First-principles data

Crystal & Symmetry & Method & DOS within ~0.2 eV of E$_{F}$ [states/eV per atom] & Average Fermi velocity [10⁵ m/s] \\
\hline
HfTiCu & I4mm, No. 107 & HSE06 & 0.392 & 4.043 \\